Computed values

YNiSiN [P4/nmm], (100) surface, 5.4 Å film
functional: mBEEF
remark: doubtful
DOS within ~0.2 eV of E_F: 0.481 states/eV per atom

Au2SnSb(11-20) surface [R3m], 10.3 Å film
functional: DFT-HSE06
remark: doubtful
DOS within ~0.2 eV of E_F: 0.303 states/eV per atom